Simulation summary

Within B2GP-PLYP-D3(BJ)//ωB97X-D3(BJ), the ionizing collision of an electron with a free IrFCl2 molecule producing IrCl2 + F⁺ + 2e (remark: not checked against measurements) is found to have a thermodynamic threshold energy at 0 K of 20.55 eV.
the gas-phase dissociative ionization e⁻ + TaCl2(OEt) → TaCl(OEt)⁺ + Cl + 2 e⁻ was studied in PBE0-D3(BJ)//ωB97X-D3(BJ) (remark: not checked against measurements; a ground state's spin is unsure), where its thermodynamic threshold energy at 0 K equals 11.71 eV.
the ZrCl2(NC4H8) + Cl⁻ channel of DEA to gaseous ZrCl3(NC4H8) (ligand: pyrrolidino) was studied in r2SCAN-D4//ωB97X-D3(BJ) (remark: not checked against measurements), where its thermodynamic threshold energy at 0 K equals 1.46 eV.
Mo(CO)4(PH3)⁻ formation through loss of neutral CO in DEA to gaseous Mo(CO)5(PH3) was studied in ωB97M-V//ωB97X-D3(BJ) (remark: not checked against measurements), where its thermodynamic threshold energy at 0 K equals 0.18 eV.
Within CCSD(T)//ωB97X-D3(BJ), the gas-phase dissociative ionization e⁻ + Bi(NH2)2 → Bi(NH2) + NH2⁺ + 2 e⁻ (remark: not checked against measurements) is found to have a thermodynamic threshold energy at 0 K of 13.05 eV.
Within B2GP-PLYP-D3(BJ)//ωB97X-D3(BJ), the gas-phase dissociative ionization e⁻ + Ru(EtCp)(dmpd) → Ru(dmpd)⁺ + EtCp + 2 e⁻ (dmpd: 2,4-dimethylpentadienyl) (remark: not checked against measurements) is found to have a thermodynamic threshold energy at 0 K of 11.25 eV.
the gas-phase dissociative ionization e⁻ + HCOOMe → O2CH⁺ (rearranged) + CH3 + 2 e⁻ (parent molecule: methyl formate) was studied in CCSD(T)//ωB97X-D3(BJ), where its thermodynamic threshold energy at 0 K equals 11.32 eV.
the ionizing electron–molecule collision e + Ag(O2CH) → O2CH + Ag⁺ + 2e in the gas phase was studied in r2SCAN-D4//ωB97X-D3(BJ) (remark: not checked against measurements), where its thermodynamic threshold energy at 0 K equals 10.64 eV.
the gas-phase ion-pair formation e⁻ + HfCl4(NMe3) → HfCl3(NMe3)⁺ + Cl⁻ + e⁻ was studied in ωB97M-V//ωB97X-D3(BJ) (remark: not checked against measurements), where its thermodynamic threshold energy at 0 K equals 6.91 eV.
dissociative electron attachment to gas-phase LaOCl yielding LaCl⁻ + O was studied in r2SCAN-D4//ωB97X-D3(BJ) (remark: not checked against measurements), where its thermodynamic threshold energy at 0 K equals 6.73 eV.
the gas-phase dissociative ionization e⁻ + AlH2(AsH3) → AlH(AsH3)⁺ + H + 2 e⁻ was studied in ωB97M-V//ωB97X-D3(BJ) (remark: not checked against measurements), where its thermodynamic threshold energy at 0 K equals 9.27 eV.
Within CCSD(T)//ωB97X-D3(BJ), electron-induced dipolar dissociation (DD) of an isolated Rh(PH3) molecule into [PH3]⁺ and Rh⁻ (remark: not checked against measurements; an atom's spin-orbit lowering may be too small) is found to have a thermodynamic threshold energy at 0 K of 10.51 eV.